Computed values

| Formula | Case | Theory | Remark | Transition-state level, with the zero of energy at the separated reactants [eV] | Activation barrier from the adsorbed state [eV] | Inhibitor-induced shift in transition-state energy (inhibited minus uninhibited surface, each at its best site) [eV] | Reaction energy before product desorption, relative to the separated reactants [eV] | Reaction energy from the separated reactants to the separated products [eV] |
|---|---|---|---|---|---|---|---|---|
| amorphous SiO2 with 4.1 OH per nm² | reaction O-H* + Hf(NO3)4 → O-Hf(NO3)3* + HNO3 at a full inhibitor layer of acetic acid (bound by AcOH + OH* → C2H3O2* + H2O; 3.4 per nm²), 1.45 nm² cell | HSE06-D3(BJ)//r2SCAN+rVV10 | not checked against measurements; one patch of a glass that a learned potential made; the slab has a lower form | 0.49 | 1.81 | 0.84 | 0.47 | 0.17 |